DFT results

Task: estimate the revPBE result for Ga2In2As3N (Fmm2) (remark: doubtful: it includes the strain energy of another functional's geometry).
Answer: enthalpy of mixing ΔH_mix from the P-4m2 end members InGaAs2 and InGaN2 98.74 meV/atom